{"compound": "LiTa3O8", "space_group": "P2_1/c", "system": "(21-2) facet", "method": "r²SCAN", "surface energy [J/m²]": 1.1}
{"compound": "SrAl2O4 (strontium monoaluminate)", "space_group": "P2_1", "system": "(100) facet", "method": "r²SCAN", "surface energy [J/m²]": 1.3}
{"compound": "BaV3O8", "space_group": "P2_1/m", "system": "(110) facet", "method": "r2SCAN+U", "surface energy [J/m²]": 0.6}
{"compound": "Pd6Ag5Sn", "space_group": "P2/m", "system": "(121) facet", "method": "RPBE", "surface energy [J/m²]": 0.8}
{"compound": "LiPd3Si2", "space_group": "P2_1/m", "system": "(102) facet", "method": "r²SCAN", "remark": "perhaps lowered by a distortion", "surface energy [J/m²]": 1.0}
{"compound": "CuPtAsSe2", "space_group": "Cmc21", "system": "(130) surface", "method": "r²SCAN", "surface energy [J/m²]": 0.6}
{"compound": "K2MgSiO4", "space_group": "Pca21", "system": "(101) surface", "method": "r²SCAN", "surface energy [J/m²]": 0.8}
{"compound": "Ca2Pd6Sb", "space_group": "C2/m", "system": "(100) facet", "method": "r²SCAN", "surface energy [J/m²]": 1.2}
{"compound": "Ti3Te2", "space_group": "I4/mmm", "system": "(001) facet", "method": "r2SCAN+rVV10", "surface energy [J/m²]": 0.2}
{"compound": "yavapaiite-type BaGe(PO4)2", "system": "(001) facet", "method": "r²SCAN", "surface energy [J/m²]": 0.9}
{"compound": "Pd9ZnSb2", "space_group": "P4/mmm", "system": "(001) facet", "method": "r²SCAN", "surface energy [J/m²]": 1.4}
{"compound": "moganite (silicon dioxide)", "system": "(11-2) facet", "experiment": "SiO2 (amorphous): mean surface energy 0.27 J/m² (surface enthalpy)", "method": "r2SCAN+rVV10", "surface energy [J/m²]": 1.9}